Within DFT (PBE), V_Ga⁰ in GaAlO3 (No. 148) (supercell of 40 atoms) is found to have a net spin moment of the cell of 3 μB and a largest spin moment on one atom of 0.443 μB.

Within SevenNet-0 (machine-learned potential), a neutral N vacancy (site 4 of 8) in Ge3Si3N8 (Pm) (28-atom cell, from the pure elements) is found to have a defect formation energy of 1.97 eV.

Within CHGNet 0.3.0+D3(BJ) (machine-learned potential), a sheet of MoSSe (Pnma) (2 layers) is found to have a cleavage energy of 0.52 J/m².

A (010) film of TiVS2 (about 12 Å thick (on the ordered crystal's own axes), with Hf for the outermost Ti) was studied in rVV10, where its density of states within about 0.2 eV of the Fermi level equals 0.668 states/eV per atom.

Within PBE+D3, AlBN2(11-20) (No. 160) (8.5 Å thick layer) is found to have an ionization potential of 4.97 eV.

Li2CdSnGe2(11-20) (No. 160) (4.5 Å thick layer) was studied in DFT (PBEsol), where its surface energy equals 0.56 J/m².

Within TPSS, a neutral Se vacancy in MnSe (R-3m) (28-atom cell, Se-rich) (remark: doubtful: it includes the strain energy of another functional's geometry) is found to have a defect formation energy of 3.60 eV.

Al4AsSb3 (Cm) was studied in DFT (PBEsol), where its bulk modulus equals 57 GPa.

Within DFT (PBEsol), ZrMoN2 (No. 187) is found to have an elastic constant C33 of 616.3 GPa and an elastic constant C44 of 176.9 GPa.

Hf3VO8 (No. 12) was studied in r2SCAN meta-GGA, where its largest spin moment on one atom equals 0.982 μB.

Within vdW-DF2, a neutral Ti-on-Te antisite in WTiS2Te2 (P-6m2) (24-atom cell, from the pure elements) (remark: doubtful: it includes the strain energy of another functional's geometry) is found to have a defect formation energy of -0.28 eV.

Within CHGNet 0.3.0 (machine-learned potential), Cd5MgS5Se(10-10) (No. 157) (12.4 Å thick layer) is found to have a surface energy of 0.20 J/m².

Within vdW-DF-cx, ordered Sc0.5Al0.5N(11-20) (No. 160) (8.1 Å thick layer) (remark: doubtful: it includes the strain energy of another functional's geometry) is found to have a surface energy of 1.83 J/m².

Within DFT (PBEsol), Ti4Nb2C3N3 (Pm) is found to have a volume of 10.0 Å³ per atom.

A neutral S vacancy in O3-type NaCrS2 (R-3m) (28-atom cell) was studied in r2SCAN meta-GGA (remark: doubtful), where its net spin moment of the cell equals 23 μB and its largest spin moment on one atom equals 3.115 μB.

ordered CdS0.2Te0.8(11-20) (No. 160) (6.9 Å thick layer) was studied in PBE+D3, where its electron affinity equals 3.87 eV.

Within r2SCAN meta-GGA, YIn2GaN4 (Cm) is found to have a theoretical smallest direct gap of 0.933 eV.

Within PBE+D3(BJ), an ultrathin sheet of ordered W0.5Mo0.5Te2 (No. 12) (3-layer-thick film) is found to have an electron affinity of 3.82 eV.

Within WC, InGaNSb (P3m1) is found to have a density of states within about 0.4 eV of the Fermi level of 0.213 states/eV per atom.

An ultrathin sheet of Bi3SbTe3Se3 was studied in DFT (PBEsol), where its energy of formation equals -0.23 eV per atom.

TaGe2 (No. 180) was studied in DFT (PBEsol), where its energy of formation equals -0.31 eV per atom.

TiCrH (Amm2) was studied in MACE-MPA-0 (machine-learned potential), where its shear modulus (Hill average) equals 56.48 GPa, its Young's modulus (Hill average) equals 151.0 GPa, its Poisson's ratio (Hill average) equals 0.337, its longitudinal speed of sound in a polycrystal equals 6.385 km/s, its transverse speed of sound in a polycrystal equals 3.170 km/s and its elastic Debye temperature equals 492.7 K.

The (110) surface of β-cristobalite SiO2 (I-42d) (5.3 Å film) was studied in DFT (PBEsol), where its electron affinity equals 3.30 eV. Measurements on SiO2 (phase not stated) find an electron affinity of 0.9 eV.

Within DFT-LDA, Si2CN4(100) (No. 41) (11.0 Å thick layer) (remark: doubtful: it includes the strain energy of another functional's geometry) is found to have a surface energy of 1.50 J/m².